With r2SCAN+rVV10, we obtain for Ba2ZnSbSe5 [Cmc2_1] an energy of formation of -1.31 eV/atom.
Calculations on Tl2PaCl7 [C2/c] with r2SCAN+rVV10 yield an energy of formation of -1.81 eV/atom.